First-principles data

Calculations on an In atom (bonded to 6 O at 2.15 to 2.25 Å) in amorphous oxide with a metal composition of In:Ga:Zn = 5:1:6 (defect-free, quenched sample 7) with LAK on r2SCAN geometries (remark: such values missed their lab check, which had only other elements; a learned potential made the glass) yield a C_Q(¹¹⁵In) of -143 MHz.

With DFT (LDA), we obtain for polar orthorhombic (Pca21) HfO2 with Sc on 12.5% of the cation sites and compensating vacancies on 3.12% of the O sites (clamped to the polar phase's (001) plane at -2% biaxial strain, in its own lowest orientation, one quasi-random Hf28Sc4O62 cell) (remark: not checked against measurements) a minimum pseudocubic lattice parameter of 4.887 Å, an intermediate-length cell edge in the pseudocubic setting of 5.051 Å and a long-axis lattice parameter of the pseudocubic cell of 5.183 Å.

Calculations on the etch step (*Ge)GeHCl2 + HCl(g) → *GeH + GeHCl3(g) (HCl breaking the last Ge-Ge back bond) on Ge(111) with a single hydrogen atom chemisorbed on each first-layer germanium atom (1.25 nm² cell) with r2SCAN+rVV10 yield a change in surface-normal dipole per cell at the TS vs. the pre-reaction surface (outward positive) of -0.34 e Å, a Hirshfeld charge of the reacting Cl in the TS of -0.26 e, a Hirshfeld charge of the reacting H in the TS of -0.03 e and a change in supercell dipole along the outward surface normal, from the pre-reaction surface to the post-reaction surface free of gaseous products of 0.30 e Å.

With DFT-r2SCAN, we obtain for an In atom (bonded to 5 O; to 6 O without the defect; 2.88 Å from the defect) at an O vacancy (charge +2; the missing O was bonded to 3 In and 1 Ga; nearest metals Ga at 2.0 Å, In at 2.3 Å, In at 2.4 Å, In at 2.9 Å and In at 3.5 Å) in amorphous oxide with a metal composition of In:Ga:Zn = 10:1:1 (remark: not checked against measurements; a learned potential made the glass; includes a lasting rearrangement of the glass; without the cell's charged background, about 0.2 eV higher per unit of positive charge; with the core hole its sign may differ) an In 1s XPS binding energy shift (initial-state approximation) referenced to the mean of all In sites in the defect-free film of 0.01 eV and an initial-state ΔBE(In 1s) vs. the same atom without the defect of 0.09 eV.

Calculations on Pb single atom + V_S(top) in free-standing 1T-TiS2 monolayer (where it lands from above, in a periodic sheet of 47 atoms) with r2SCAN+rVV10 yield a vacuum level on the atom's side minus Fermi level of 5.30 eV.

Calculations on the reaction HBr* → Br* + H* on Al/Sc-terminated Al3Sc(111) precovered with 8.6 Br per nm² (1.16 nm² cell) with rev-vdW-DF2 (remark: not checked against measurements) yield a reaction energy E_rxn, non-interacting separate adsorbates of -0.56 eV.

With DD-r2SCAN, we obtain for a pair made of substitutional N on the O site and substitutional Ta on the Hf site in monoclinic HfO2 (on the O site with 3 Hf neighbours at a mean 2.08 Å, net spin 1 μB at charge +3 and 0 μB at charge +2, in a metastable form at charge +2) (remark: one charge is never the lowest (negative U); the pair isn't bound at some charges; the host also self-traps holes; such barriers missed their lab check, and real ones can be far lower) a classical hole-capture energy barrier from the crossing of the configuration-coordinate curves, initial charge +2 of 0.17 eV and an Eb (Marcus), hole capture, q = +2 of 0.16 eV.

With HSE06 (partly with r2SCAN force constants) + T-matrix and Boltzmann transport, we obtain for interstitial Pt in zinc-blende GaAs (F-43m) (neutral, 1e20 defects/cm³) (remark: the same calculation in r2SCAN missed its lab check; rough, as an atom is too loosely held to be harmonic) a relative reduction in κph (300 K) of 61 % and a 300 K thermal resistivity rise due to defects of 34 m K/kW.

Calculations on In in solid solution in IrSi (Pnma) (rich limits set by the pure elements or spontaneous vacancies, ignoring other compounds) with DFT-r2SCAN (remark: this method missed its lab check; this route is in doubt) yield an equilibrium Ea for Si-vacancy-assisted diffusion from the ground-state site, Ir-rich of 3.10 eV and an equilibrium activation energy Q for diffusion via Si vacancies in the Si-rich limit, measured from its lowest-energy site of 6.11 eV.

With r2SCAN ΔSCF on r2SCAN+rVV10 geometries, we obtain for a C atom (in C4H10O3P; bonded to 3 H and C) of reacted BuPO3H2 (split into C4H10O3P (on Ti) and H (on Ti)) on clean (100) surface of TiN (coverage 0.56 per nm²) (remark: its lab check passed, but had no case like this; other products may be lower; the hole is probably overscreened in this small cell; a charge-transfer final state, so the main line may lie higher) a C 1s binding energy (referenced to the Fermi level, calibrated to one measured line) of 286.37 eV.

With HISS, we obtain for oxygen vacancy (V_O) in the vicinity of the Al2O3/Si(001) interface (2.3 Å into the amorphous Al2O3 from interface 2, the lower (001) face of Si against Al2O3, at a site bonded to 3 Al) (remark: one site in one model; includes a wider rearrangement of the stack; not converged with the cell's size; a lower structure may be missing; the same calculation in HSE06 missed its lab check) a +2/+1 trap level above the silicon valence band edge of 1.05 eV.

Calculations on the reaction Ir(MeCp)(cod)* → Ir(MeCp)* + cod* on Ir(211) precovered with 7.7 O per nm² (1.82 nm² cell, cod: 1,5-cyclooctadiene) with harmonic transition-state theory on RPBE//rev-vdW-DF2 (remark: an adsorbed state may be short-lived; DFT didn't follow the whole path; may be too fast, as any rise to the separated fragments isn't counted) yield a log10 of the rate constant of the forward reaction in s⁻¹ at 200 °C of 3.0, a log10 of the rate constant of the forward reaction in s⁻¹ at 300 °C of 4.8 and a log10 of the rate constant of the forward reaction in s⁻¹ at 400 °C of 6.1.

Calculations on Be/Si co-substituted AlN in the layered hexagonal phase, kept flat, with cation-site fractions of 16.7% and 16.7%, respectively (stress-free, one quasi-random Al32Be8Si8N48 cell) with r2SCAN+rVV10 (remark: not checked against measurements) yield a unit-cell edge length a of 3.203 Å and a c of 4.157 Å.

With r2SCAN+rVV10 on rev-vdW-DF2 geometries, we obtain for an ordered monolayer of the amine C4H11N (R-NH2 → RNH2*, R = butyl) on bare CoSi2(111), ending in a Si-Co-Si trilayer (3.28 molecules per nm², 2 per cell) (remark: this kind of calculation missed its lab check; such changes were mostly too negative; not every molecule is bonded to the surface) a work function change upon coating of -2.24 eV.

Calculations on the reaction Ti(N(CH3)2)2Cl2* → Ti(CH3NCH2)(N(CH3)2)Cl2* + H* on Al-terminated γ-TiAl(110) precovered with 3.7 N(CH3)2 per nm² (1.37 nm² cell) with optB88-vdW//rev-vdW-DF2 (remark: the same calculation in rev-vdW-DF2 missed its lab check on clean surfaces' barriers; the program warned about an electronic state; no saddle was found on the path) yield a barrier along the proposed path, relative to the adsorbed reactant of 1.62 eV and a highest energy on the proposed pathway, relative to the vapour-phase reactant of 0.78 eV.

Calculations on a C atom (bonded to 1 B at 1.66 Å and 3 Si at 1.88 to 1.98 Å; bonded to the added B; 1.3 Å into the 4H-SiC from the interface at the Si face (0001) of 4H-SiC) at a Si dangling bond (backed by three C) with B in place of the Si (charge 0; 1.2 Å into the 4H-SiC from the interface at the Si face (0001) of 4H-SiC) in a stack of SiO2 on the polar faces of 4H-SiC with PBEsol ΔSCF on HSE06 geometries (remark: atoms' shifts narrowly missed their lab check; one small model of the interface) yield a C 1s BE shift (reference: mean peak position inside defect-free 4H-SiC) of 0.38 eV, an initial-state contribution to the C 1s core-level shift relative to the mean line position inside defect-free 4H-SiC of 0.36 eV and a C 1s CLS, final-state part (ref. mean line inside defect-free 4H-SiC) of 0.02 eV.

With HSE06 + transition-state theory with a kT/h prefactor, we obtain for a Si3≡Si• dangling bond near the HfSiO4/Si(001) interface (0.5 Å into the Si from interface 2, the lower (001) face of Si against HfSiO4, total charge -1, reaction: Si-H → H in one of that atom's back bonds) (remark: one path at one site in one model; a carrier stays in the bands, so the reacting atoms have another charge; this method missed its lab check) a log10 of the ZPE-corrected forward rate constant in s⁻¹ at 125 °C of -7.7 and a log10 of the ZPE-corrected forward rate constant in s⁻¹ at 400 °C of 0.9.

With HSE06 ΔSCF, we obtain for an O atom (bonded to 3 Al at 1.77 to 1.85 Å; 2.0 Å from the defect's centre; 1.6 Å into the amorphous Al2O3 from the interface) at an O vacancy with added 2 H (charge +2; 3.0 Å into the amorphous Al2O3 from the interface) in a stack of a-Al2O3/a-SiO2 stack (remark: atoms' shifts narrowly missed their lab check; one small model of the interface) an O 1s core-level shift relative to the same atom in the defect-free structure of 2.11 eV.

With rev-vdW-DF2, we obtain for S diffusion into the Al/Co-terminated CoAl(110) surface (1.5 S atoms/nm², from its most stable site on the surface to that 2.15 to 4.3 Å deep) (remark: not checked against measurements; the saddle leads to a state with a displaced host atom) an overall electronic energy barrier (w/o ZPVE) of 7.75 eV, a ZPE-corrected barrier minus uncorrected barrier of 0.02 eV and an attempt frequency at 300 °C of 1.4e+12 s⁻¹.

With DFT-PBEsol, we obtain for the band of the Mo-Cl stretch of Cl bonded to Mo (mixed with the skeletal bend at Mo bonded to Cl, two O and Si; one mode per cell) at the reacting site after the step Si-H* + MoO2Cl2 → Si-MoO2Cl* + HCl on H/Si(100)-(2×1) at 1 ML coverage (one H on each dimerized Si) (1.2 nm² cell) (remark: not checked against measurements; another conformer than in r2SCAN+rVV10; the product may have lower forms) an infrared intensity I⊥ (per cell, field perpendicular to the surface plane) of 19 km/mol.

With HSE06 on r2SCAN geometries, we obtain for a Ga atom (bonded to 4 O; 3.42 Å from the defect) at interstitial H (charge -1; as a hydroxyl; nearest metals Ga at 2.5 Å, In at 2.6 Å, In at 2.7 Å, In at 3.0 Å and In at 3.2 Å) in amorphous In-Ga-Zn oxide (In:Ga:Zn = 2:3:1) (remark: such values missed their lab check; a learned potential made the glass; it may ionize in a larger cell; metals trap two of the electrons, and in HSE06 such forms are almost never as stable as charge +1) a NQCC C_Q for Ga-71 of 15.2 MHz.

Calculations on an O atom (bonded to 3 In and 1 Zn; 3.48 Å from the defect) at interstitial H (charge -1; as a hydroxyl; nearest metals In at 2.5 Å, Zn at 2.5 Å, In at 2.6 Å, In at 2.7 Å and In at 3.0 Å) in amorphous indium zinc oxide with an atomic In:Zn ratio of 2:1 with LAK on r2SCAN geometries (remark: such values missed their lab check; a learned potential made the glass; it may ionize in a larger cell; metals trap two of the electrons, and in HSE06 such forms are almost never as stable as charge +1; the sign means little, as η is near 1) yield a ¹⁷O quadrupolar coupling constant C_Q of -2.62 MHz.

Calculations on a Zn atom (bonded to 4 O; 3.68 Å from the defect) at interstitial H (charge -1; as a hydroxyl; nearest metals Zn at 2.6 Å, Zn at 2.6 Å, Zn at 2.6 Å, Ga at 2.6 Å and Zn at 2.8 Å) in amorphous oxide with a metal composition of In:Ga:Zn = 1:3:6 with LAK on r2SCAN geometries (remark: such values missed their lab check; a learned potential made the glass; it may ionize in a larger cell; metals trap two of the electrons, and in HSE06 such forms are almost never as stable as charge +1; includes a lasting rearrangement of the glass) yield a ⁶⁷Zn C_Q of 16.2 MHz.

Calculations on the reaction O-H* + SiH2Cl2 → O-SiH2Cl* + HCl (first ligand exchange) on non-crystalline InGaZnO4 bearing 6.9 surface OH groups per nm² (1.16 nm² cell) with transition-state theory on HSE06-D3(BJ)//r2SCAN+rVV10 (remark: r2SCAN+rVV10 missed its lab check on barriers; a higher saddle may lie on the way; one patch of a glass that a learned potential made) yield a log10 of the number of barrier crossings per second per free site from the gas at 1 Torr and 300 °C of 4.2, a log10 of the number of barrier crossings per second per free site from the gas at 1 Torr and 400 °C of 3.8, a log10(kf/s⁻¹) at 100 °C starting from the adsorbed pre-reaction complex of 4.2, a log10(kf/s⁻¹) at 200 °C starting from the adsorbed pre-reaction complex of 6.2, a log10(kf/s⁻¹) at 300 °C starting from the adsorbed pre-reaction complex of 7.4 and a log10(kf/s⁻¹) at 400 °C starting from the adsorbed pre-reaction complex of 8.3.

Calculations on CH3 adsorbed on Ru(0001) precovered with 0.6 cymene per nm² (1.59 nm² cell, cymene: p-cymene) with rev-vdW-DF2 (remark: this method missed its lab check on clean surfaces) yield an adsorbate binding energy (negative = attractive) of -2.37 eV.

With r2SCAN on HSE06 geometries, we obtain for substitutional Mn on the Ti site in rutile TiO2 (P42/mnm) (charge -1, spin 2, about D2h symmetry, nucleus: O with 3 Ti at 1.95 Å, 4.55 Å from the atom with the most spin, mean of 2 alike) (remark: in a test radical the isotropic part was over 25% off the all-electron value) an isotropic hyperfine interaction with the oxygen-17 nucleus of -0.26 MHz and an electron–nuclear dipolar coupling constant T for ¹⁷O (A∥ = A_iso + 2T) of -0.22 MHz.

Calculations on the band of the Si-O stretch of O bonded to Mo and Si (mixed with the Mo-O stretch of O bonded to Mo and Si; one mode per cell) at the reacting site after the step O-MoCl4* + NH3 → O-MoCl3(NH2)* + HCl (earlier: MoCl5 binds at O-H and loses Cl as HCl) on hydroxylated α-cristobalite SiO2(101) (single silanols, 4.9 OH/nm²) (1.6 nm² cell) with rev-vdW-DF2 (remark: not checked against measurements; the product may have lower forms) yield an infrared intensity I⊥ (per cell, field perpendicular to the surface plane) of 340 km/mol.

Calculations on P on Se's site in zinc-blende ZnSe (F-43m) (net spin 1 μB at charge 0 and 0 μB at charge -1) with DD-r2SCAN (remark: from an extrapolated curve; such values missed their lab check) yield a relaxation energy in charge state 0, from the equilibrium geometry of charge state -1 of 0.23 eV and a Huang–Rhys factor in charge state 0, starting from the geometry of charge state -1 of 13.

With DFT-HSE06, we obtain for Sc on Hf's site next to W on Hf's site in HfZrO4 (Pc) (polar orthorhombic phase, Hf and Zr in alternate (001) planes, charge 0, spin 1/2, about C1 symmetry, nucleus: Zr with 7 O at 2.03 to 2.25 Å, 3.47 Å from the atom with the most spin) (remark: hardly checked against measurements for such a metal; the isotropic part is numerically unsure by about 3 MHz; the isotropic part lacks core polarization) a smallest-magnitude principal value of the ⁹¹Zr hyperfine tensor of -10.6 MHz, an A(⁹¹Zr) principal value (middle in magnitude) of -11.5 MHz and a ⁹¹Zr principal hyperfine coupling constant of largest magnitude of -12.4 MHz.

With binary-encounter-Bethe (BEB) theory on G0W0 levels//ωB97X-D3(BJ), we obtain for gaseous PFBr2 (name: dibromofluorophosphine) (remark: not checked against measurements) a total ionisation cross section σ_ion for 100 eV electrons of 11.8 Å², a total ionisation cross section σ_ion for 200 eV electrons of 9.16 Å², a total ionisation cross section σ_ion for 500 eV electrons of 5.29 Å² and a total ionisation cross section σ_ion for 1000 eV electrons of 3.19 Å².

Calculations on antipolar orthorhombic (Pbca) ZrO2 co-doped with 6.25 cat.% Mg and 12.5 cat.% Nb (stress-free, one quasi-random Zr26Nb4Mg2O64 cell) with HSE06 on r2SCAN+rVV10 geometries (remark: not checked against measurements) yield a theoretical band gap (counting any defect levels) of 4.20 eV.

Calculations on a pair made of substitutional Ge on the Al site and the N vacancy in AlN (net spin 0 μB at charge 0 and 1 μB at charge -1, in a metastable form at charge 0) with DD-r2SCAN (remark: one charge is never the lowest (negative U); such values missed their lab check) yield a PL band width W(0 K) for hole capture by the -1 state of 0.54 eV.